1. MgZr3Zn4 (I4/mmm), (314) surface: r2SCAN meta-GGA work function φ 3.82 eV
2. hexagonal Ti4AlC3 (P63/mmc, no. 194), (10-11) surface plane: r2SCAN meta-GGA surface energy γ 2.32 J m-2